Calculated properties

r²SCAN predicts that ordered Sn0.1Ge0.5Si0.4 [I-4] (temperature: 300) has a κ_L,c(300 K) from DFT (r2SCAN) + phonon BTE of 38.89 W/(m K). r²SCAN predicts that BaSr2Ge3O9 [P-1] (temperature: 300) has a κ_L,c(300 K) from DFT (r2SCAN) + phonon BTE of 1.55 W/(m K). r²SCAN gives ZnHfN2 [P3m1] (temperature: 300, grain: 20) a κ_L,c(300 K) from DFT (r2SCAN) + phonon BTE of 7.31 W/(m K). r2SCAN+rVV10 predicts that Li2CeP2 [P-3m1] (temperature: 300, grain: 50) has a κ_L,c(300 K) from DFT (r2SCAN) + phonon BTE of 7.94 W/(m K) and a κ_lat of a polycrystal with 50 nm grains normalised to the single-crystal value (vdW-corrected r2SCAN, T = 300 K) of 42 %. r²SCAN gives half-Heusler TiNiSn a κ_L,c(300 K) from DFT (r2SCAN) + phonon BTE of 17.69 W/(m K). When TiNiSn (F-43m) is measured, the thermal conductivity is 8 W/(m K) (half-Heusler, 298 K, total, approximate, steady state). r²SCAN gives RbTaTeO6 [Imma] (temperature: 300) a κ_L,c(300 K) from DFT (r2SCAN) + phonon BTE of 2.77 W/(m K). r2SCAN+rVV10 predicts that Te2S [C2] (temperature: 300) has a κ_L,c(300 K) from DFT (r2SCAN) + phonon BTE of 3.39 W/(m K). r²SCAN predicts that Ca2PbZr3O9 [Pnma] (temperature: 300) has a κ_L,c(300 K) from DFT (r2SCAN) + phonon BTE of 1.88 W/(m K). r2SCAN+rVV10 gives chalcopyrite AgGaTe2 (temperature: 300) a κ_L,c(300 K) from DFT (r2SCAN) + phonon BTE of 1.52 W/(m K). In experiments on it, the thermal conductivity is 1 W/(m K) (chalcopyrite, 300 K). r2SCAN+rVV10 gives TlSe-type TlInTe2 (temperature: 300) a κ_L,c(300 K) from DFT (r2SCAN) + phonon BTE of 1.00 W/(m K). When it is measured, the thermal conductivity is 0.5 W/(m K) (TlSe type). r²SCAN gives NaCu3TiSe4 [P-43m] (temperature: 300) a κ_L,c(300 K) from DFT (r2SCAN) + phonon BTE of 1.59 W/(m K). r²SCAN predicts that Zn3BeSe4 [I-42m] (temperature: 300) has a κ_L,c(300 K) from DFT (r2SCAN) + phonon BTE of 14.63 W/(m K) and a relative increase in r²SCAN κ_lat at T = 300 K on removing phonon-isotope scattering of 6.8 %. r²SCAN predicts that Zn2GeON2 [I-4m2] (temperature: 300, grain: 20) has a κ_L,c(300 K) from DFT (r2SCAN) + phonon BTE of 42.20 W/(m K). r²SCAN gives o-MgB12C2 (temperature: 300) a κ_L,c(300 K) from DFT (r2SCAN) + phonon BTE of 47.44 W/(m K) and a relative increase in r²SCAN κ_lat at T = 300 K on removing phonon-isotope scattering of 15.7 %. r2SCAN+rVV10 gives Ba2Ge4Te3Se7 [R32] (temperature: 300) a κ_L,c(300 K) from DFT (r2SCAN) + phonon BTE of 0.22 W/(m K). r2SCAN+rVV10 gives wurtzite ZnS [P63mc] (temperature: 300) a κ_L,c(300 K) from DFT (r2SCAN) + phonon BTE of 39.31 W/(m K). When ZnS (F-43m) is measured, the thermal conductivity is 27 W/(m K) (m-ZnS grade).